DFT results

Task: estimate the N12-SX result for Pb₄CdTe₅ (space group I4/m).
Answer: calculated min. direct gap 1.527 eV